Computed values

When the (10-10) facet of Sc2AsS (P6_3/mmc, No. 194) is calculated with PET-MAD, the ΔE_ads of undissociated NH3 (relaxed and computed with an ML potential) is -1.30 eV.